DFT results

compound & space group & theory & remark & bulk modulus [GPa] \\
\hline
tetragonal Fe$_{3}$Pt & I4/mmm & MACE-MPA-0 (machine-learned potential) & doubtful: it relaxed to a cell whose proportions differ from the given one's by over 8% & 178 \\
Pt6Cu3NiAl6 & I4mm & PET-OMat-S (machine-learned potential) & - & 143 \\
monoclinic Nb$_{2}$CrMn$_{3}$Ru$_{6}$ & C2/m & SevenNet-l3i5 (machine-learned potential) & - & 194 \\
monoclinic ordered Rb$_{0.2}$Na$_{0.8}$I & C2/m & PET-OMAD-S (machine-learned potential) & - & 14 \\
trigonal Li$_{2}$TiF$_{6}$ & P-31m & SevenNet-0 (machine-learned potential) & - & 56 \\
Al2SnI2Br4 & P1 & PET-OMAD-S+D3(BJ) (machine-learned potential) & - & 14 \\
LaScNi2Si2 & P-3m1 & DFT-PBEsol & - & 118 \\
monoclinic Hf$_{5}$TiC$_{2}$N$_{4}$ & C2/m & PET-OMAD-S (machine-learned potential) & - & 250 \\